crystal & symmetry & case & functional & remark & formation energy [eV/atom] \\
\hline
Al2SiO & I-42d & - & BEEF-vdW & - & -0.9 \\
La$_{2}$FeIr$_{4}$Sn$_{3}$ & P$\bar{4}$m2 & - & mBEEF & doubtful: it includes the strain energy of another functional's geometry & -0.6 \\
Y2Pt4PbGa & P-31m & - & SevenNet-l3i5 (machine-learned potential) & - & -0.9 \\
CoPt5 & Cmmm & - & WC & doubtful: it includes the strain energy of another functional's geometry & 0.0 \\
Ga$_{3}$Al$_{2}$N$_{4}$P & Cm & - & SevenNet-0 (machine-learned potential) & - & -0.6 \\
MgSn$_{2}$Se$_{2}$Te & Fmm2 & - & DFT (LDA) & - & -0.6 \\
In$_{3}$AlP$_{2}$As$_{2}$ & P3m1 & - & MS0 & - & -0.3 \\
Cu$_{2}$Bi$_{2}$O$_{2}$SSe & P4mm & - & r²SCAN+D4 & doubtful: it includes the strain energy of another functional's geometry & -0.8 \\
Au$_{2}$Ga$_{2}$Se$_{3}$S & Fmm2 & - & PET-MAD-S 1.6 (machine-learned potential) & - & -0.2 \\
AgCu$_{5}$P & P4/mmm & - & vdW-DF3-opt2 & - & 0.0 \\
RbTlCu$_{4}$Cl$_{4}$I$_{2}$ & Pm & - & DFT-PBEsol & - & -0.8 \\
CrPt$_{6}$As & P4/mmm & - & DFT-PBEsol & - & -0.1 \\
Ba2Pd2SeS3 & P-1 & - & MACE-MPA-0+D3(BJ) (machine-learned potential) & - & -1.3 \\
Al$_{2}$PbZrO$_{6}$ & R3 & R3-ordered, unlike-pair fraction 23% & r²SCAN+rVV10 & doubtful: it includes the strain energy of another functional's geometry & -2.9 \\
La$_{3}$Cu & Pnma & - & DFT (r2SCAN) & - & -0.1 \\
Cd$_{2}$Sn$_{2}$SiO$_{8}$ & C2/m & - & r²SCAN+D3(BJ) & doubtful: it includes the strain energy of another functional's geometry & -1.7 \\
MgZn3S2Se2 & R3m & - & DFT-PBEsol & - & -0.9 \\
LuHfNO2 & Imma & - & DFT (r2SCAN) & doubtful: two programs disagree under PBEsol & -3.0 \\
HfSnMo$_{2}$O$_{10}$ & P$\bar{1}$ & - & hybrid DFT (HSE06) & - & -2.2 \\
VCu$_{3}$ & P6$_{3}$/mmc & - & DFT-PBEsol & - & 0.2 \\
AgSn$_{2}$Se$_{3}$ & C2/m & C2/m ordering & DFT-PBEsol & - & -0.3 \\
LiZrPtGa & F$\bar{4}$3m & - & MACE-MPA-0 (machine-learned potential) & - & -0.8 \\
Pb$_{5}$CdSn$_{2}$Se$_{8}$ & Cm & - & SCAN & doubtful: it includes the strain energy of another functional's geometry & -0.5 \\
Ni$_{6}$In$_{2}$Sn$_{4}$BiSb & P1 & - & hybrid DFT (HSE06) & doubtful: it includes the strain energy of another functional's geometry & -0.2 \\